First-principles data

crystal; space group; system; method; remark; result
Sr2FeNbO6; C2/m; +2.4% uniaxial strain along [010], other dimensions held; r2SCAN+rVV10; not the ground state; "maximum site-projected spin moment 4.062 Bohr magnetons; energy difference ΔE with respect to the unstrained lattice 6.394 meV per atom; uniaxial stress σ (positive in tension) 6.704 GPa"
Pb4MnSe2Te3; #107; (001) biaxial strain, ε = +2.4%; DFT (PBEsol); not the ground state; "maximum site-projected spin moment 4.389 Bohr magnetons; energy difference ΔE with respect to the unstrained lattice 12.10 meV per atom; average in-plane stress (σxx + σyy)/2 (tensile > 0) 2.574 GPa"
Mg2RuFeO6; #146; R3 atomic arrangement with 77% mixed pairs; hybrid DFT (HSE06); doubtful; maximum site-projected spin moment 4.191 Bohr magnetons
MnNiGe; #194; ↑↑↓↓; DFT (r2SCAN); -; maximum site-projected spin moment 3.741 Bohr magnetons
In2Ga2ZnCuO8; #6; -; hybrid DFT (HSE06); -; maximum site-projected spin moment 0.775 Bohr magnetons
FeGaI6; Cm; -; mTASK; -; maximum site-projected spin moment 3.942 Bohr magnetons
TiVPtS6; #8; (010) biaxial strain, ε∥ = -3%, ε⊥ = 0; BEEF-vdW; -; "maximum site-projected spin moment 1.019 Bohr magnetons; energy difference ΔE with respect to the unstrained lattice 9.082 meV per atom; average in-plane stress (σxx + σyy)/2 (tensile > 0) -2.309 GPa"
Rb2CuNiCl6; #164; -; hybrid DFT (HSE06); -; maximum site-projected spin moment 1.646 Bohr magnetons
CuTa2O6; P42/mnm; -; hybrid DFT (HSE06); -; maximum site-projected spin moment 0.784 Bohr magnetons
Mn3AlTe6; #6; at a pressure of 4.5 GPa; hybrid DFT (HSE06); doubtful: the run may have ended in a false, metastable or unconverged electronic or spin state; maximum site-projected spin moment 4.069 Bohr magnetons
KMnBiCl6; #149; opposite spins on successive (10-10) layers; hybrid DFT (HSE06); -; maximum site-projected spin moment 4.577 Bohr magnetons
VPt2S6; #148; opposite spins on successive (10-10) layers; hybrid DFT (HSE06); -; maximum site-projected spin moment 1.077 Bohr magnetons